Calculated properties

formula	space group	case	functional	remark	result	observed
monoclinic ZrO2	P21/c	C on O's site next to Sc on Zr's site	HSE06	-	metastable (0/-1) thermodynamic transition level above the valence band edge 3.41 eV; metastable (0/-1) thermodynamic transition level below the conduction band edge 1.80 eV; metastable (-1/-2) thermodynamic transition level above the valence band edge 3.40 eV; metastable (-1/-2) thermodynamic transition level below the conduction band edge 1.81 eV; metastable (-2/-3) thermodynamic transition level above the valence band edge 3.06 eV; metastable (-2/-3) thermodynamic transition level below the conduction band edge 2.15 eV	-
L-antimony(III) oxyfluoride	-	hydrogen interstitial defect, at the allowed chemical potentials that minimize its formation energy	r2SCAN+rVV10 with HSE06 band edges	-	formation energy ΔE$_f$ with the Fermi level at the center of the bandgap 1.22 eV	-
La2MoO6	I41/acd	C on O's site, site 32g at 0.17 0.08 0.84, in the growth that favours it most	r2SCAN with HSE06 band edges	-	charge-state +4 formation energy (E$_F$ at the VB maximum) -2.27 eV; charge-state +3 formation energy (E$_F$ at the VB maximum) -1.22 eV; charge-state +1 formation energy (E$_F$ at the VB maximum) 1.39 eV; charge-state 0 formation energy (E$_F$ at the VB maximum) 3.37 eV	-
BiCu3S3	P212121	(001) surface, ending in Cu over S, from the bulk band edges	HSE06	-	IP 5.80 eV	BiCu3S3 (wittichenite, P212121): ionisation energy = 5.18 eV (after surface cleaning, XPS)
Ti5NbO12	C2/m	(010) surface, ending in 3 O over Ti5NbO6	r²SCAN	-	E$_{vac}$ − E$_F$ 4.86 eV	-
Ba1 Mo2 O8 Zn1	P-3m1, No. 164	(01-12) surface plane, outermost layer 2 O, subsurface O, from the bulk band edges	r²SCAN	-	IP 7.92 eV	-
C3 Cu2 S3	P-1, No. 2	(1 0 0) surface plane, outermost layer half a plane of Cu, subsurface S	r²SCAN	-	surface relaxation Δz of the outer Cu atoms (relative to the slab center, outward positive) -1.32 Å	-
Cs3 Dy1 S6 Tb2	C2/m, No. 12	zirconium dopant on a dysprosium site, at the allowed chemical potentials that minimize its formation energy	r2SCAN+rVV10 with HSE06 band edges	further charges may be stable	charge-state +1 formation energy (E$_F$ at the VB maximum) -2.01 eV; charge-state 0 formation energy (E$_F$ at the VB maximum) 0.49 eV; charge-state -1 formation energy (E$_F$ at the VB maximum) 3.65 eV; charge-state -2 formation energy (E$_F$ at the VB maximum) 7.39 eV	-
monoclinic gallium(III) oxide	-	complex of a fluorine dopant on an oxygen site and a zinc dopant on a gallium site	r²SCAN	-	lowest energy found at a separation of 3.3 Å relative to the nearest-neighbor pair (charge state 0) 0.52 eV; lowest energy found at a separation of 3.55 Å relative to the nearest-neighbor pair (charge state 0) 0.53 eV; lowest energy found at a separation of 4.29 Å relative to the nearest-neighbor pair (charge state 0) 0.46 eV; lowest energy found at a separation of 4.49 Å relative to the nearest-neighbor pair (charge state 0) 0.54 eV	-
Ag5 O4 P1 Te1	P4/nmm, No. 129	(0 0 1) surface plane, outermost layer Te, subsurface 4 Ag, from the bulk band edges	HSE06	-	electron affinity 4.17 eV	-
Hg1 Mg1 Se2	P3m1, No. 156	(10-10) surface plane, outermost layer HgSe, subsurface MgSe, from the bulk band edges	HSE06	-	IP 6.24 eV	-
Al3 N2 Sc9	P-3m1, No. 164	(10-10) surface plane, outermost layer 2 Sc, subsurface ScAlN, 2 Sc and ScAlN	r²SCAN	-	E$_{vac}$ − E$_F$ 3.35 eV	-
Ag1 Al1 Cd2 S4	I-42m, No. 121	cadmium vacancy	r2SCAN with HSE06 band edges	-	unpaired electron number in the q = +2 state 0.00; unpaired electron number in the q = 0 state 0.00; unpaired electron number in the q = -1 state 1; unpaired electron number in the q = -2 state 0.00	-
Cr2NiB2	Immm	neutral Cr vacancy, Cr-rich	r²SCAN	-	ΔE$_f$ without atomic relaxation 3.31 eV; ΔM$_{net}$ 2.1 μB	-
α-SrSiO3	C2/c	Sr vacancy, site 4c at 0.25 0.25 0	r2SCAN with HSE06 band edges	further charges may be stable	unpaired electron number in the q = -1 state 1; unpaired electron number in the q = -2 state 0.00	-
BaLaAuTeSe2	Cmcm	Te vacancy	r2SCAN+rVV10 with HSE06 band edges	further charges may be stable	emission FWHM at 300 K for electron capture in charge state +2 0.40 eV	-